Simulation summary

With r2SCAN+rVV10, we obtain for a freestanding Hf0.5Zr0.5O2 membrane with (101) faces and 8 cation layers, derived from the polar oIII polymorph (Pca2_1) (polar c axis, layer-by-layer Hf/Zr ordering, 2 adsorbed H2O per face per 37 Å² surface unit cell) (remark: not checked against measurements; it may have no barrier to the lower form; sensitive to the arrangement of H; only metastable; the k-mesh can miss a band edge) an electron affinity (from the bulk band edge, polarization's negative face) of 2.42 eV.